Relaxed structures from a DFT study of WF6 adsorbed on α-cristobalite SiO2(101) with 4.9 OCH3 per nm²

They can include metastable forms and reference structures, such as a clean host or a free molecule. Learned potentials proposed many of the starting structures, and made any amorphous part.

A slab (C8F6H32O64Si32W), relaxed in r2SCAN+rVV10 with the first 40 atoms held:
143
Lattice="12.8567 0 0 -2.0524 12.6918 0 0 0 31" pbc="T T F"
H 7.08 2.814 5
H 3.353 5.987 5
H -0.375 9.16 5
H 8.755 12.333 5
H 1.73 0.184 5.474
H 10.859 3.357 5.474
H 7.132 6.53 5.474
H 3.405 9.703 5.474
O 5.86 1.102 6.332
O 2.133 4.275 6.332
O 11.262 7.448 6.332
O 7.535 10.621 6.332
Si 6.589 2.542 6.355
Si 2.862 5.715 6.355
Si -0.866 8.888 6.355
Si 8.264 12.061 6.355
Si 2.254 0.294 6.843
O 9.267 0.518 6.773
Si 11.383 3.467 6.843
O 5.539 3.691 6.773
Si 7.656 6.64 6.843
O 1.812 6.864 6.773
Si 3.929 9.813 6.843
O 10.941 10.037 6.773
O 0 2.816 6.898
O 9.129 5.989 6.898
O 5.402 9.162 6.898
O 1.675 12.335 6.898
Si 5.232 0.017 7.345
O 2.383 1.84 7.29
Si 1.505 3.19 7.345
O 11.512 5.013 7.29
Si 10.634 6.363 7.345
O 7.785 8.186 7.29
Si 6.907 9.536 7.345
O 4.058 11.358 7.29
O 7.806 2.577 7.414
O 4.078 5.75 7.414
O 0.351 8.923 7.414
O 9.48 12.096 7.414
Si 9.106 1.719 7.842
Si 5.377 4.891 7.842
Si 1.65 8.065 7.848
Si 10.774 11.236 7.838
O 10.407 2.676 7.864
O 6.679 5.847 7.865
O 2.952 9.022 7.865
O -0.775 12.188 7.867
O 5.269 0.637 8.842
O 1.53 3.818 8.833
O 10.666 7.006 8.828
O 6.941 10.171 8.831
O 8.922 1.113 9.323
O 5.184 4.276 9.319
O 1.472 7.475 9.341
O 10.535 10.62 9.308
Si 4.724 0.378 10.34
Si 0.987 3.564 10.331
O 9.344 5.334 10.322
Si 10.114 6.753 10.322
O 5.618 8.5 10.329
Si 6.39 9.918 10.327
O 1.904 11.647 10.336
O 0.232 2.138 10.358
O -0.042 4.731 10.747
O 9.09 7.923 10.743
O 5.364 11.095 10.735
Si 9.549 1.297 10.802
O 3.702 1.553 10.764
Si 5.823 4.45 10.793
Si 2.078 7.633 10.833
O -0.21 10.088 10.793
Si -1.669 10.781 10.772
O 11.01 0.62 10.896
O 7.289 3.78 10.873
O 3.553 6.989 10.932
O 9.711 2.859 11.18
O 5.967 6.012 11.173
O -1.485 12.337 11.157
Si 12.526 0.979 11.331
Si 8.797 4.184 11.308
Si 5.081 7.354 11.329
O 2.186 9.191 11.265
Si 1.267 10.522 11.291
O 5.925 0.393 11.423
O 2.222 3.619 11.373
O 11.336 6.791 11.376
O 7.608 9.965 11.385
O 8.539 0.584 11.834
Si 3.52 2.772 11.816
O 4.843 3.705 11.836
Si -0.233 5.929 11.823
Si 8.902 9.115 11.826
O 10.228 10.054 11.846
Si 5.219 12.279 11.832
O 1.093 6.861 11.852
O 8.871 4.75 12.824
O 5.215 7.908 12.842
O 1.204 11.15 12.787
O 12.614 1.47 12.872
H 3.798 10.155 13.106
O 3.237 2.269 13.326
O -0.534 5.393 13.316
O 8.633 8.582 13.324
O 5.158 11.727 13.347
H 1.464 0.605 13.686
H 0.54 3.654 13.706
H 9.723 6.849 13.696
H -0.376 10.158 13.716
H 4.246 0.511 13.759
H 6.55 6.615 13.775
F 8.153 11.908 13.839
C 0.4 0.713 13.899
H 10.065 3.412 13.877
C 0.675 10.415 13.885
C 4.196 10.821 13.873
H 5.184 2 14.032
C 9.102 3.921 13.961
C 5.594 7.111 13.96
H 10.753 12.413 13.992
C 4.191 1.547 14.1
H 8.308 3.177 14.073
C 0.419 4.667 14.092
H 1.39 5.171 14.093
C 9.592 7.857 14.093
H 10.559 8.37 14.099
H 1.244 9.494 14.052
H 4.831 6.358 14.178
H 3.377 11.378 14.331
H 4.687 10.209 14.629
H 0.271 1.254 14.835
H 9.113 4.565 14.841
H 5.701 7.775 14.816
H 0.744 11.043 14.774
H 3.861 1.57 15.139
H 0.042 4.62 15.114
H 9.217 7.801 15.115
F 6.999 10.033 15.298
F 9.556 10.625 15.572
W 7.964 11.558 15.625
F 6.415 12.531 15.767
F 10.947 0.406 16.033
F 7.887 11.176 17.43

A slab (C8F6H32O64Si32W), relaxed in r2SCAN+rVV10 with the first 40 atoms held:
143
Lattice="12.8567 0 0 -2.0524 12.6918 0 0 0 31" pbc="T T F"
H 7.08 2.814 5
H 3.353 5.987 5
H -0.375 9.16 5
H 8.755 12.333 5
H 1.73 0.184 5.474
H 10.859 3.357 5.474
H 7.132 6.53 5.474
H 3.405 9.703 5.474
O 5.86 1.102 6.332
O 2.133 4.275 6.332
O 11.262 7.448 6.332
O 7.535 10.621 6.332
Si 6.589 2.542 6.355
Si 2.862 5.715 6.355
Si -0.866 8.888 6.355
Si 8.264 12.061 6.355
Si 2.254 0.294 6.843
O 9.267 0.518 6.773
Si 11.383 3.467 6.843
O 5.539 3.691 6.773
Si 7.656 6.64 6.843
O 1.812 6.864 6.773
Si 3.929 9.813 6.843
O 10.941 10.037 6.773
O 0 2.816 6.898
O 9.129 5.989 6.898
O 5.402 9.162 6.898
O 1.675 12.335 6.898
Si 5.232 0.017 7.345
O 2.383 1.84 7.29
Si 1.505 3.19 7.345
O 11.512 5.013 7.29
Si 10.634 6.363 7.345
O 7.785 8.186 7.29
Si 6.907 9.536 7.345
O 4.058 11.358 7.29
O 7.806 2.577 7.414
O 4.078 5.75 7.414
O 0.351 8.923 7.414
O 9.48 12.096 7.414
Si 9.107 1.722 7.835
Si 5.377 4.89 7.845
Si 1.65 8.064 7.848
Si 10.774 11.237 7.841
O 10.409 2.676 7.865
O 6.678 5.848 7.865
O 2.952 9.023 7.865
O -0.773 12.186 7.867
O 1.538 3.825 8.83
O 10.668 7.003 8.828
O 6.928 10.166 8.836
O 5.276 0.622 8.851
O 8.918 1.116 9.312
O 5.191 4.264 9.321
O 1.47 7.473 9.339
O 10.523 10.64 9.316
Si 4.716 0.339 10.34
O 0.264 2.089 10.295
Si 0.993 3.531 10.321
O 9.335 5.294 10.271
Si 10.103 6.715 10.313
O 5.622 8.448 10.305
Si 6.391 9.866 10.327
O 1.919 11.598 10.315
O 9.077 7.88 10.742
Si 9.565 1.293 10.779
O 3.693 1.501 10.777
Si 5.815 4.414 10.806
O -0.055 4.674 10.757
Si 2.061 7.611 10.838
O -0.23 10.081 10.787
Si -1.693 10.77 10.789
O 5.348 11.024 10.775
O 11.018 0.605 10.862
O 7.287 3.76 10.896
O 3.541 6.98 10.94
O 9.707 2.842 11.197
O 5.946 5.974 11.2
O -1.514 12.313 11.232
Si 12.528 0.985 11.313
Si 8.799 4.178 11.309
Si 5.074 7.324 11.332
O 2.151 9.165 11.293
Si 1.245 10.506 11.288
O 5.916 0.338 11.438
O 2.219 3.575 11.371
O 11.32 6.733 11.375
O 7.599 9.917 11.389
O 8.552 0.541 11.783
Si 3.506 2.722 11.832
O 4.835 3.649 11.833
Si -0.245 5.879 11.824
O 1.077 6.817 11.838
Si 8.893 9.065 11.834
O 10.213 10.009 11.845
Si 5.235 12.265 11.794
H 3.885 10.2 12.723
O -0.255 1.612 12.797
O 8.914 4.808 12.79
O 5.218 7.911 12.828
O 1.184 11.174 12.764
O 3.214 2.216 13.336
O -0.533 5.362 13.324
O 8.617 8.522 13.324
O 5.175 11.7 13.368
C 4.15 10.706 13.649
H 0.64 3.691 13.734
H 6.513 6.543 13.717
H 9.925 6.947 13.706
H -0.551 10.525 13.711
H 4.295 0.512 13.817
H 9.828 3.215 13.782
C 0.532 10.547 13.864
H 10.311 12.528 13.879
C -0.127 0.859 14.002
C 9.233 4.107 13.991
C 5.689 7.21 13.977
H 0.892 9.523 14.008
F 7.616 12.194 14.01
C 4.186 1.549 14.141
H 5.158 2.045 14.085
C 0.442 4.69 14.124
C 9.602 7.894 14.14
H 3.285 11.204 14.073
F 7.656 1.343 14.23
H 1.377 5.257 14.156
H 0.924 0.838 14.298
H 10.472 8.545 14.268
H 4.57 9.979 14.334
H 4.876 6.633 14.426
H 8.318 3.814 14.506
H 9.816 4.776 14.623
H 6.05 7.951 14.69
H 12.136 1.348 14.774
H 0.749 11.13 14.759
H 0.04 4.61 15.134
H 9.151 7.711 15.116
H 3.836 1.569 15.173
W 6.27 12.6 15.215
F 6.338 10.752 15.429
F 9.56 1.242 15.634
F 4.469 12.518 15.695
F 6.448 12.493 17.054

A slab (C8F6H32O64Si32W), relaxed in r2SCAN+rVV10 with the first 40 atoms held:
143
Lattice="12.8567 0 0 -2.0524 12.6918 0 0 0 31" pbc="T T F"
H 7.08 2.814 5
H 3.353 5.987 5
H -0.375 9.16 5
H 8.755 12.333 5
H 1.73 0.184 5.474
H 10.859 3.357 5.474
H 7.132 6.53 5.474
H 3.405 9.703 5.474
O 5.86 1.102 6.332
O 2.133 4.275 6.332
O 11.262 7.448 6.332
O 7.535 10.621 6.332
Si 6.589 2.542 6.355
Si 2.862 5.715 6.355
Si -0.866 8.888 6.355
Si 8.264 12.061 6.355
Si 2.254 0.294 6.843
O 9.267 0.518 6.773
Si 11.383 3.467 6.843
O 5.539 3.691 6.773
Si 7.656 6.64 6.843
O 1.812 6.864 6.773
Si 3.929 9.813 6.843
O 10.941 10.037 6.773
O 0 2.816 6.898
O 9.129 5.989 6.898
O 5.402 9.162 6.898
O 1.675 12.335 6.898
Si 5.232 0.017 7.345
O 2.383 1.84 7.29
Si 1.505 3.19 7.345
O 11.512 5.013 7.29
Si 10.634 6.363 7.345
O 7.785 8.186 7.29
Si 6.907 9.536 7.345
O 4.058 11.358 7.29
O 7.806 2.577 7.414
O 4.078 5.75 7.414
O 0.351 8.923 7.414
O 9.48 12.096 7.414
Si 9.107 1.719 7.84
Si 5.377 4.891 7.842
Si 1.65 8.065 7.848
Si 10.773 11.236 7.838
O 10.407 2.677 7.864
O 6.679 5.848 7.865
O 2.952 9.023 7.865
O -0.775 12.187 7.867
O 5.27 0.628 8.847
O 1.534 3.822 8.832
O 10.67 7.008 8.827
O 6.937 10.171 8.833
O 8.929 1.11 9.32
O 5.187 4.272 9.319
O 1.474 7.478 9.342
O 10.525 10.622 9.307
Si 4.73 0.375 10.348
O 0.247 2.13 10.347
Si 0.994 3.56 10.33
O 9.342 5.336 10.314
Si 10.117 6.751 10.32
O 5.624 8.505 10.342
Si 6.396 9.923 10.334
O 1.91 11.645 10.358
O 9.096 7.921 10.746
Si 9.562 1.301 10.794
O 3.708 1.552 10.766
Si 5.828 4.447 10.792
O -0.041 4.72 10.751
Si 2.08 7.632 10.835
O -0.209 10.078 10.763
Si -1.667 10.776 10.766
O 5.377 11.099 10.756
O 11.021 0.62 10.892
O 7.294 3.777 10.872
O 3.557 6.989 10.928
O 9.726 2.865 11.164
O 5.972 6.01 11.168
O -1.478 12.329 11.159
Si 12.539 0.976 11.325
Si 8.803 4.183 11.302
Si 5.084 7.35 11.329
O 2.183 9.187 11.277
Si 1.257 10.512 11.292
O 5.93 0.394 11.432
O 2.228 3.616 11.373
O 11.34 6.782 11.375
O 7.62 9.968 11.386
O 8.55 0.601 11.829
Si 3.525 2.771 11.819
O 4.849 3.704 11.838
Si -0.229 5.921 11.823
Si 8.91 9.112 11.828
O 10.239 10.046 11.848
Si 5.232 12.294 11.843
O 1.097 6.852 11.851
O 8.883 4.744 12.818
O 5.216 7.889 12.848
O 1.145 11.128 12.792
O -0.224 1.482 12.861
O 3.242 2.268 13.328
O -0.527 5.391 13.319
O 8.637 8.578 13.326
O 5.184 11.783 13.371
H 4.39 9.884 13.639
H 1.45 0.593 13.715
H 0.576 3.671 13.717
H 9.724 6.836 13.666
H -0.481 10.21 13.715
H 3.206 11.215 13.671
H 4.236 0.519 13.828
H 10.105 3.41 13.844
H 6.554 6.62 13.806
C 0.383 0.716 13.904
C 0.591 10.375 13.868
F 8.154 11.952 13.853
H 5.198 2.006 14.013
C 9.145 3.92 13.952
C 5.575 7.077 13.964
H 1.09 9.406 13.97
C 4.215 10.915 13.952
H 10.719 12.424 13.989
C 4.2 1.571 14.12
H 8.353 3.178 14.089
C 0.435 4.683 14.101
H 1.397 5.204 14.104
H 4.83 6.294 14.132
C 9.589 7.834 14.085
H 10.555 8.347 14.113
H 0.24 1.261 14.836
H 9.181 4.568 14.828
H 5.62 7.725 14.838
H 0.732 10.947 14.785
H 4.319 10.987 15.036
H 0.055 4.631 15.121
H 9.205 7.754 15.102
H 3.889 1.648 15.162
F 6.881 10.078 15.205
F 9.465 10.538 15.559
W 7.913 11.534 15.618
F 6.419 12.588 15.78
F 10.966 0.314 16.111
F 7.775 11.077 17.402

A slab (C8F6H32O64Si32W), relaxed in r2SCAN+rVV10 with the first 40 atoms held:
143
Lattice="12.8567 0 0 -2.0524 12.6918 0 0 0 31" pbc="T T F"
H 7.08 2.814 5
H 3.353 5.987 5
H -0.375 9.16 5
H 8.755 12.333 5
H 1.73 0.184 5.474
H 10.859 3.357 5.474
H 7.132 6.53 5.474
H 3.405 9.703 5.474
O 5.86 1.102 6.332
O 2.133 4.275 6.332
O 11.262 7.448 6.332
O 7.535 10.621 6.332
Si 6.589 2.542 6.355
Si 2.862 5.715 6.355
Si -0.866 8.888 6.355
Si 8.264 12.061 6.355
Si 2.254 0.294 6.843
O 9.267 0.518 6.773
Si 11.383 3.467 6.843
O 5.539 3.691 6.773
Si 7.656 6.64 6.843
O 1.812 6.864 6.773
Si 3.929 9.813 6.843
O 10.941 10.037 6.773
O 0 2.816 6.898
O 9.129 5.989 6.898
O 5.402 9.162 6.898
O 1.675 12.335 6.898
Si 5.232 0.017 7.345
O 2.383 1.84 7.29
Si 1.505 3.19 7.345
O 11.512 5.013 7.29
Si 10.634 6.363 7.345
O 7.785 8.186 7.29
Si 6.907 9.536 7.345
O 4.058 11.358 7.29
O 7.806 2.577 7.414
O 4.078 5.75 7.414
O 0.351 8.923 7.414
O 9.48 12.096 7.414
Si 9.107 1.723 7.834
Si 5.377 4.89 7.846
Si 1.65 8.064 7.848
Si 10.774 11.237 7.841
O 10.409 2.676 7.865
O 6.678 5.848 7.865
O 2.952 9.023 7.865
O -0.773 12.186 7.867
O 1.538 3.825 8.83
O 10.668 7.004 8.827
O 6.928 10.168 8.835
O 5.275 0.619 8.853
O 8.917 1.116 9.312
O 5.194 4.267 9.323
O 1.47 7.471 9.338
O 10.523 10.638 9.316
Si 4.718 0.342 10.344
O 0.27 2.09 10.301
Si 0.997 3.533 10.322
O 9.343 5.292 10.273
Si 10.107 6.715 10.313
O 5.626 8.447 10.303
Si 6.392 9.866 10.326
O 1.917 11.603 10.33
O 9.078 7.878 10.745
Si 9.569 1.291 10.777
O 3.698 1.506 10.778
Si 5.82 4.417 10.807
O -0.053 4.675 10.758
Si 2.065 7.608 10.836
O -0.227 10.077 10.783
Si -1.689 10.768 10.788
O 5.348 11.022 10.777
O 11.023 0.605 10.854
O 7.293 3.763 10.896
O 3.545 6.978 10.934
O 9.711 2.84 11.197
O 5.952 5.976 11.202
O -1.509 12.311 11.229
Si 12.532 0.982 11.312
Si 8.805 4.176 11.31
Si 5.077 7.325 11.331
O 2.157 9.163 11.288
Si 1.245 10.5 11.292
O 5.922 0.341 11.438
O 2.225 3.582 11.369
O 11.326 6.738 11.372
O 7.603 9.919 11.385
O 8.56 0.535 11.782
Si 3.511 2.728 11.832
O 4.841 3.653 11.836
Si -0.242 5.882 11.824
O 1.083 6.816 11.839
Si 8.895 9.066 11.834
O 10.217 10.006 11.846
Si 5.239 12.264 11.795
H 3.878 10.208 12.731
O 12.595 1.599 12.803
O 8.92 4.805 12.792
O 5.213 7.916 12.826
O 1.178 11.149 12.777
O 3.215 2.222 13.335
O -0.534 5.367 13.324
O 8.613 8.525 13.323
O 5.179 11.702 13.37
H 0.64 3.692 13.721
H 6.513 6.555 13.72
H 9.934 6.956 13.691
H -0.514 10.406 13.734
C 4.147 10.715 13.655
H 4.261 0.499 13.824
H 9.865 3.224 13.775
C 0.569 10.473 13.873
H 10.231 12.546 13.915
C -0.088 0.831 13.993
C 9.261 4.107 13.99
C 5.685 7.22 13.978
H 0.976 9.463 13.991
F 7.622 12.168 14
C 4.181 1.542 14.138
H 5.163 2.015 14.068
C 0.433 4.685 14.124
C 9.589 7.888 14.143
H 3.287 11.22 14.079
H 0.98 0.698 14.184
F 7.681 1.345 14.227
H 1.365 5.255 14.176
H 10.446 8.547 14.306
H 4.564 9.988 14.342
H 4.875 6.64 14.427
H 8.354 3.804 14.514
H 9.841 4.784 14.616
H 6.043 7.964 14.688
H 12.312 1.38 14.816
H 0.774 11.046 14.777
H 0.019 4.588 15.127
H 9.12 7.672 15.103
H 3.841 1.581 15.173
W 6.288 12.598 15.21
F 6.338 10.751 15.437
F 9.599 1.224 15.613
F 4.487 12.531 15.696
F 6.468 12.505 17.05

A slab (C8H32O64Si32), relaxed in r2SCAN+rVV10 with the first 40 atoms held:
136
Lattice="12.8567 0 0 -2.0524 12.6918 0 0 0 27" pbc="T T F"
H 7.08 2.814 5
H 3.353 5.987 5
H -0.375 9.16 5
H 8.755 12.333 5
H 1.73 0.184 5.474
H 10.859 3.357 5.474
H 7.132 6.53 5.474
H 3.405 9.703 5.474
O 5.86 1.102 6.332
O 2.133 4.275 6.332
O 11.262 7.448 6.332
O 7.535 10.621 6.332
Si 6.589 2.542 6.355
Si 2.862 5.715 6.355
Si -0.866 8.888 6.355
Si 8.264 12.061 6.355
Si 2.254 0.294 6.843
O 9.267 0.518 6.773
Si 11.383 3.467 6.843
O 5.539 3.691 6.773
Si 7.656 6.64 6.843
O 1.812 6.864 6.773
Si 3.929 9.813 6.843
O 10.941 10.037 6.773
O 0 2.816 6.898
O 9.129 5.989 6.898
O 5.402 9.162 6.898
O 1.675 12.335 6.898
Si 5.232 0.017 7.345
O 2.383 1.84 7.29
Si 1.505 3.19 7.345
O 11.512 5.013 7.29
Si 10.634 6.363 7.345
O 7.785 8.186 7.29
Si 6.907 9.536 7.345
O 4.058 11.358 7.29
O 7.806 2.577 7.414
O 4.078 5.75 7.414
O 0.351 8.923 7.414
O 9.48 12.096 7.414
Si 9.105 1.719 7.841
Si 5.376 4.89 7.843
Si 1.651 8.064 7.846
Si 10.776 11.237 7.84
O 10.407 2.676 7.864
O 6.678 5.847 7.865
O 2.952 9.022 7.865
O -0.774 12.189 7.867
O 5.27 0.642 8.837
O 1.539 3.83 8.828
O 10.673 7.004 8.828
O 6.922 10.167 8.836
O 8.919 1.111 9.321
O 5.181 4.267 9.318
O 1.468 7.471 9.337
O 10.549 10.634 9.319
Si 4.735 0.38 10.337
O 0.242 2.125 10.307
Si 0.989 3.557 10.319
O 9.329 5.326 10.297
Si 10.108 6.741 10.315
O 5.617 8.491 10.348
Si 6.386 9.912 10.339
O 1.934 11.638 10.341
O -0.048 4.714 10.745
O 9.088 7.915 10.731
Si 9.551 1.296 10.797
O 3.695 1.539 10.757
Si 5.814 4.433 10.795
Si 2.075 7.622 10.828
O -0.198 10.11 10.817
Si -1.664 10.787 10.789
O 5.362 11.081 10.779
O 11.013 0.617 10.883
O 7.282 3.766 10.878
O 3.549 6.974 10.925
O 9.712 2.86 11.171
O 5.962 5.995 11.173
O -1.498 12.34 11.204
Si 12.527 0.998 11.309
Si 8.791 4.181 11.295
Si 5.075 7.335 11.333
O 2.191 9.178 11.262
Si 1.291 10.52 11.299
O 5.946 0.42 11.404
O 2.213 3.601 11.373
O 11.323 6.764 11.38
O 7.615 9.956 11.385
O 8.556 0.58 11.838
Si 3.508 2.75 11.818
O 4.831 3.687 11.837
Si -0.237 5.913 11.819
O 1.085 6.851 11.843
Si 8.905 9.099 11.823
O 10.234 10.033 11.847
Si 5.222 12.293 11.849
O -0.233 1.589 12.814
O 8.877 4.764 12.805
O 1.262 11.139 12.801
O 5.199 7.866 12.855
H 3.903 10.123 13.135
O 3.219 2.23 13.322
O -0.52 5.381 13.318
O 8.634 8.546 13.314
O 5.131 11.802 13.379
H 0.649 3.705 13.718
H 6.561 6.566 13.738
H 9.778 6.855 13.714
H -0.323 10.175 13.747
H 4.277 0.497 13.752
H 1.017 0.331 13.89
H 10.099 3.456 13.859
C 9.127 3.948 13.946
C 0.739 10.398 13.897
C 4.307 10.775 13.911
C 0.026 0.784 13.96
H 5.163 2.013 14.049
C 5.617 7.068 13.958
H 1.284 9.459 14.034
H 12.128 0 14.071
C 4.184 1.528 14.1
H 8.348 3.19 14.067
C 0.467 4.71 14.102
H 1.408 5.267 14.108
C 9.614 7.865 14.094
H 10.565 8.405 14.09
H 4.857 6.321 14.207
H 3.482 11.223 14.469
H 4.914 10.168 14.584
H -0.008 1.435 14.834
H 9.132 4.597 14.821
H 5.76 7.732 14.81
H 0.847 11.006 14.796
H 3.841 1.532 15.135
H 0.086 4.645 15.122
H 9.241 7.814 15.117
